Calculated properties

HSEsol gives vanadium substituting for hafnium in scheelite-type hafnium germanate (sublattice concentration 1/4) (remark: doubtful) a theoretical largest Eg near the Fermi energy of 2.852 eV. HSE predicts that SnGeSi2O8 in Cmm2 has a theoretical largest Eg near the Fermi energy of 4.480 eV and a theoretical E_LUMO − E_HOMO of 4.480 eV.